Calculated properties

We ran RPBE on hafnium tantalum carbide (Hf$_5$TaC$_4$) (P3m1) (remark: doubtful: it includes the strain energy of another functional's geometry) and found that its heat of formation is -0.7 eV/atom.